DFT results

6-layer WSe₂ film with AbA CaC AbA CaC AbA BcB layer stacking, sites lettered from the bottom, anions in capitals; optB86b-vdW (remark: not checked against measurements); site-averaged electrostatic potential difference φ_2 − φ_1 (layers indexed bottom to top): 57.6 mV; site-averaged electrostatic potential difference φ_3 − φ_2 (layers indexed bottom to top): -47.8 mV; site-averaged electrostatic potential difference φ_4 − φ_3 (layers indexed bottom to top): 47.9 mV; site-averaged electrostatic potential difference φ_5 − φ_4 (layers indexed bottom to top): -49.9 mV; site-averaged electrostatic potential difference φ_6 − φ_5 (layers indexed bottom to top): -58.8 mV
4-layer stack of WSi2N4 in AbBcBbA BcCaCcB CaAbAaC BcCaCcB stacking, sites lettered from the bottom, anions in capitals; LDA (remark: not checked against measurements); site-averaged electrostatic potential difference φ_2 − φ_1 (layers indexed bottom to top): 140.7 mV; site-averaged electrostatic potential difference φ_3 − φ_2 (layers indexed bottom to top): 137.0 mV; site-averaged electrostatic potential difference φ_4 − φ_3 (layers indexed bottom to top): -136.9 mV